Mo(110)-(2×1)-O (θ = 1/2, 3-fold hollow sites), surface Mo atom (bonded to 2 O and 10 Mo, and to N of the adsorbate; 1.0 Å below the adsorbate-free surface's top heavy atom) beside intact adsorbed pyridine, adsorbate coverage of 0.89 per nm² by PBEsol ΔSCF on r²SCAN+rVV10 geometries (remark: its lab check passed, but had no case like this) → core-level Mo 3d5/2 binding energy (from the Fermi level, calibrated to one measured line) 228.36 eV, core-level Mo 3d5/2 binding-energy shift (relative to the substrate's own line) 0.47 eV